With r2SCAN + transition-state theory with r2SCAN vibrations, we obtain for Al3V in I4/mmm (0.2 at.% excess V, D022 structure) (remark: this method missed its lab check on diffusion in compounds; uses lower magnetic states in which it wasn't relaxed; a lower path may exist) an Ea(V, ∥ c, 300 °C) for net transport, non-tracer of 2.74 eV, a lg D of V parallel to c at 100 °C, mass-transport diffusivity rather than tracer diffusivity, D in cm² s⁻¹ of -40.3, a lg D of V parallel to c at 300 °C, mass-transport diffusivity rather than tracer diffusivity, D in cm² s⁻¹ of -27.4, a lg D of V parallel to c at 400 °C, mass-transport diffusivity rather than tracer diffusivity, D in cm² s⁻¹ of -23.8, a D0,c(V), net-transport diffusivity, not tracer of 0.0005 cm²/s and an activation volume for net-transport (non-tracer) diffusion of V along the c axis of 1.05 atomic volumes.